First-principles data

crystal	symmetry	system	functional	remark	result
0.9 HF per nm² adsorbed on hydroxylated wurtzite ZnO(0001) with 5.6 bridging OH per nm²	-	lateral cell area of 1.08 nm²	r²SCAN+rVV10	a rebuilt layer, which a real surface needn't reach; the polar slab has an unscreened field	mean Bader charge before modification of surface O bonded to 1 H of the added atoms -1.25 e; avg. Bader partial charge, surface O carrying 1 added H, after modification -1.27 e; average backbond length to Zn before the modification for surface O bound to 1 of the added H (intact backbonds only) 2.089 Å; mean d(O–Zn) of intact back bonds, post-modification, surface O with 1 added H 2.019 Å
SiO on tetragonal MoSi$_{2}$(112) with Si termination	-	-	r²SCAN+rVV10//rev-vdW-DF2	the same calculation in rev-vdW-DF2 missed its lab check; the surface itself rearranges	E$_{ad}$ (negative = bound) -2.80 eV; formation energy w.r.t. H$_{2}$O(g) + SiH$_{4}$(g) + H$_{2}$(g) -1.05 eV
HfZrO4	Pc	vacancy of O next to interstitial H, polar orthorhombic phase, Hf and Zr in alternate (001) planes, charge +1, at a 3-fold site of O, C1 symmetry, local vibrational mode: the 3rd highest of 3	PBEsol at r²SCAN's lattice	the H fills the vacancy; the structure may be metastable in r2SCAN; may lie within the host's longitudinal optical band	harmonic frequency ω 761 cm⁻¹
Ir_2 on the (101) face of α-cristobalite SiO$_{2}$, single silanol number 4.9 OH/nm²	-	lowest-energy structure found, unreacted with the surface	r²SCAN+rVV10	this method missed its lab check; rests on an intact structure that is metastable against reacting with the surface	formation energy per atom with respect to bulk metal 4.73 eV; binding energy per atom relative to free atoms (positive = bound) 2.85 eV
reduced-density amorphous InGaZnO$_{4}$ (ρ = 4.75 g cm⁻³)	-	O atom (bonded to 1 In and 2 Ga; 2.95 Å from the defect) at an O vacancy holding one H (charge -1; as H on metal; the missing O was bonded to 2 In and 1 Ga; nearest metals Ga at 1.7 Å, In at 2.6 Å, Ga at 3.2 Å, Zn at 3.3 Å and In at 3.5 Å)	HSE06 on r²SCAN geometries	such values missed their lab check; a learned potential made the glass; it may ionize in a larger cell; metals trap two of the electrons, and in HSE06 such forms are almost never as stable as charge +1	C_Q(¹⁷O) 5.74 MHz
tantalum arsenide TaAs	I4$_{1}$md	isolated [100] wire in vacuum, 0.44 nm in diameter,, modeled as a periodic TaAs$_{2}$ cell of 3 atoms	PBEsol on rescaled r²SCAN geometries	this method missed its lab check on elements' work functions; the relaxation wasn't fully converged	work function 4.37 eV
single gas-phase pair of neutral Tc and Bi atoms	-	lowest electronic state found, relative to the separated-atom limit	scalar-relativistic MP2	not checked against measurements; lacks spin-orbit coupling, which matters here; less sure, as one determinant describes the pair poorly	interaction energy at a separation of 1.6 Å 24.98 eV
wurtzite Al0.75Sc0.25N with Si on 8.33% of the cation sites and C on 8.33% of the anion sites	-	stress-free, one quasi-random Al32Sc12Si4C4N44 cell	HSE06 hybrid DFT	-	static dielectric tensor component ε$_{11}$ = ε$_{22}$ at constant strain (3 ∥ c) 9.27; static dielectric tensor component ε$_{33}$ at fixed strain 12.76
the gas-phase reaction GeMe3Et → GeMe3 + Et	-	-	a collision-limit estimate on CCSD(T)//PBE0-D3(BJ)	not checked against measurements	common logarithm of an upper bound on the high-pressure-limit rate constant in s⁻¹ at 200 °C -16.3; common logarithm of an upper bound on the high-pressure-limit rate constant in s⁻¹ at 300 °C -10.1; common logarithm of an upper bound on the high-pressure-limit rate constant in s⁻¹ at 400 °C -5.7
Si(001)/SiO$_{2}$/HfO$_{2}$ stack	-	Si atom (bonded to 4 O at 1.60 to 1.65 Å; 2.5 Å into the amorphous SiO2 from the Si/SiO2 interface at the channel's lower face) in a stack	PBEsol ΔSCF on HSE06 geometries	atoms' shifts narrowly missed their lab check; one small model of the interface; the frozen core made Si's shifts 12% too large in test molecules; includes this model's interface dipole	Si 2p CLS vs. mean BE inside the Si 2.90 eV; Si 2p XPS shift (initial-state part, referenced to the average peak position inside the Si) 1.03 eV; final-state (relaxation) component of the Si 2p chemical shift referenced to the mean peak position inside the silicon 1.87 eV
H-terminated Si(110) (one H per surface Si atom)	-	etch step H2O2(g) → H2O (near the surface, with no covalent bond to it) + O (on the site's own Si and its neighbour Si), with the surface's Si-Si parted (the first reaction of H2O2 near the Si-Si back bond of (*Si)(*SiH)2Si(OH)), periodic slab with a lateral area of 1.25 nm²	HSE06-D3(BJ)//r²SCAN+rVV10	its k-points omit Γ, so the gap may be too wide	calculated E$_{g}$ of the thin slab before reaction, surface states included 2.51 eV; slab HOMO energy vs. vacuum before the reaction step -5.63 eV; lowest unoccupied level of the slab relative to the vacuum level before reaction -3.12 eV; calculated thin-slab band gap including surface states at the transition state 1.60 eV; calculated energy gap E$_{g}$ of the thin slab with its surface states after reaction, before product desorption 2.48 eV
reaction SiBr4* → SiBr3* + Br* on Si-terminated ZrSi2(021) (axes c < a < b)	-	-	harmonic transition-state theory on rev-vdW-DF2	this method missed its lab check on barriers	log10 of the forward rate constant in s⁻¹ at 200 °C 12.2; log10 of the forward rate constant in s⁻¹ at 300 °C 12.3; log10 of the forward rate constant in s⁻¹ at 400 °C 12.4; log10 of the reverse rate constant in s⁻¹ at 300 °C, per site at unit coverages -4.5; log10 of the reaction probability per gas-surface collision at 300 °C -0.5
P in place of one Si atom 3.8 Å below the Co/Si-terminated CoSi2(110) surface	-	-	rev-vdW-DF2	-	signed vertical distance of P above the clean slab's top atoms -3.84 Å; distance of P from the ideal lattice position 0.04 Å; nearest P–Co separation 2.21 Å; nearest P–Si separation 2.68 Å; partial charge on P from Bader analysis -0.26 e; max. host atom displacement 0.12 Å
MgAl$_{2}$O$_{4}$ spinel	-	Na substituting for Mg	DD-RSH-CAM	-	Na–O nearest-neighbour bond length for charge +1 2.05 Å; sodium displacement from the lattice site in the +1 charge state 0.01 Å; Na–O nearest-neighbour bond length for charge 0 2.06 Å; sodium displacement from the lattice site in the 0 charge state 0.04 Å; Na–O nearest-neighbour bond length for charge -1 2.08 Å; sodium displacement from the lattice site in the -1 charge state 0.00 Å
gas-phase reaction e + Ni(PF$_{3}$) → PF$_{3}$⁺ + Ni + 2e	-	-	ωB97M-V//ωB97X-D3(BJ)	not checked against measurements; unsure, as CCSD(T) disagrees; the double hybrid and the other functionals disagree	thermodynamic threshold (T = 0 K) 12.54 eV
gaseous B(OEt)	-	name: ethoxoboron	ωB97M-V//ωB97X-D3(BJ)	-	boron 2s content of the orbital containing the added electron in the fragmented negative ion 62 %; boron 2p content of the orbital containing the added electron in the fragmented negative ion 25 %; oxygen 2p content of the orbital containing the added electron in the fragmented negative ion 5 %; fraction of the fragmented anion's excess-electron orbital lying outside the occupied free-atom shells 8 %; spatial extent (rms radius) of the excess-electron orbital in the fragmented anion 1.4 Å
S-doped InGaZnO$_{4}$ (R3m, 6.25% of O sites substituted, 3.1×10²¹ cm⁻³)	-	crystal with Ga and Zn in separate layers, periodic array of neutral dopants, site beside 1 Ga and 3 Zn, at the undoped r2SCAN lattice, site symmetry 3m, no spin-orbit coupling	LAK on r²SCAN geometries	not checked against measurements; another form is close in energy, and other methods may prefer it	shift of the valence band maximum on doping, referenced to the host atomic cores 0.347 eV; valence-band-edge spectral weight after doping 64 %; proportion of the VBM wavefunction residing on S 26 %; energy shift of the bottom of the conduction band on doping, with the cores of the host atoms lined up 0.193 eV; remaining spectral weight at the bottom of the conduction band 94 %; S contribution to the conduction band minimum 2.4 %
amorphous phase of In-Ga-Zn-O with 2:1:1 cation stoichiometry	-	Zn atom (bonded to 4 O; 3.08 Å from the defect) at an O vacancy holding one H (charge +1; as H on metal; the missing O was bonded to 1 In and 2 Ga; nearest metals In at 1.9 Å, Ga at 2.4 Å, Ga at 2.7 Å, Zn at 3.2 Å and Zn at 3.3 Å)	LAK on r²SCAN geometries	such values missed their lab check; a learned potential made the glass	C_Q(⁶⁷Zn) 34.6 MHz
NH$_{2}$ on chlorinated monoclinic HfO$_{2}$($\bar{1}$11) with 2.3 terminal and 6.9 bridging Cl per nm²	-	molecularly adsorbed at 0.76 per nm²	rev-vdW-DF2//r²SCAN+rVV10	not checked against measurements	energy of adsorption, negative when adsorption is favorable -0.86 eV
2H-WS$_{2}$	P6$_{3}$/mmc	N substituting for S neighboring a S vacancy, 2H, expt. lattice, +1 charge state	r2SCAN meta-GGA	such values missed their lab check, which had only other elements	average change in tungsten 4f binding energy from its perfect-crystal value for 3 atoms 1.9 Å from the defect center (initial-state approximation) 0.73 eV; average change in sulfur 2p binding energy from its perfect-crystal value for 6 atoms 3.3 Å from the defect center (initial-state approximation) 0.51 eV; average change in sulfur 2p binding energy from its perfect-crystal value for 6 atoms 3.7 Å from the defect center (initial-state approximation) 0.58 eV
gas-phase reaction [GaMe2(NEtMe)]2 → 2 GaMe2(NEtMe)	-	-	ωB97M(2)//PBE0-D3(BJ)	not checked against measurements	heat of dissociation at 298 K 192.1 kJ/mol
second intermediate in the aqueous cleavage of the Si-N bond of SiF3-NHSiH3 (a cluster model of silicon nitride) by water (helped by H2PO4⁻)	-	3 further explicit waters, etchant at 1 mol/L, associative path; at this point: adduct	ωB97M-V/SMD//B3LYP-D4	-	Wiberg bond order between the central Si and the leaving N 0.46; IAO-derived charge of the silicon center 2.00 e; IAO partial charge of the leaving nitrogen atom -0.95 e; WBI of the newly formed Si–O bond 0.67
β-Si$_{3}$N$_{4}$	-	C substituting for N neighboring a H interstitial defect, charge -1, spin 1/2, on the N site with 3 Si at a mean 1.74 Å, about Cs symmetry, nucleus: C with 1 H at 1.11 Å and 3 Si at 1.82 Å, part of the defect, 3.66 Å from the atom with the most spin	PBEsol on HSE06 geometries	this charge is never the stable one	carbon-13 contact hyperfine coupling -0.10 MHz; dipolar ¹³C hyperfine coupling constant T (A∥ = a$_{iso}$ + 2T) 0.41 MHz; Voronoi atomic spin population ρ 0.020 electrons
the reaction Ta(N(CH3)2)3(NH2)* → Ta(N(CH3)2)3(NH)* + H* on N-terminated ε-TaN(10-11)	-	-	rev-vdW-DF2	-	N-H bond length in the transition state (breaking bond) 1.34 Å; magnitude of the imaginary vibrational wavenumber at the saddle point, slab kept rigid 1483 cm⁻¹; net atomic Bader charges summed over the adsorbate in the transition state -0.30 e; E$_{ZPE}$(TS) − E$_{ZPE}$(IS) -0.18 eV